First-principles data

1. HfFe6Ga6 [C2/m], double counting: fixed, kelvin: 600: PBEsol+DMFT at 600 K with a fixed double counting percentage of magnetic-ion-derived states at the poorer edge of the DMFT gap Eg, reported as 0 if Eg is zero or set by a wide band 0.0 %